Calculated properties

[r2SCAN] non-crystalline In-Ga oxide of metal composition In:Ga = 1:2, Ga atom (bonded to 5 O; 2.63 Å from the defect) at an O vacancy (charge 0; the missing O was bonded to 2 Ga; nearest metals Ga at 1.6 Å, Ga at 1.7 Å, Ga at 2.6 Å, In at 3.3 Å and In at 3.5 Å) (remark: not checked against measurements; a learned potential made the glass; with the core hole its sign may differ): initial-state gallium 1s core-electron binding energy minus its mean value in the film without defects = -0.10 eV, initial-state chemical shift of the Ga 1s XPS binding energy from the same atom's defect-free value = -0.01 eV
[r2SCAN] non-crystalline Ga-Zn oxide of metal composition Ga:Zn = 1:1, Ga atom (bonded to 4 O; 3.83 Å from the defect) at an O vacancy (charge 0; the missing O was bonded to 2 Ga and 2 Zn; nearest metals Ga at 1.2 Å, Ga at 1.6 Å, Zn at 2.4 Å, Zn at 2.4 Å and Zn at 3.4 Å) (remark: not checked against measurements; a learned potential made the glass; with the core hole its sign may differ): initial-state gallium 1s core-electron binding energy minus its mean value in the film without defects = 0.34 eV, initial-state chemical shift of the Ga 1s XPS binding energy from the same atom's defect-free value = -0.07 eV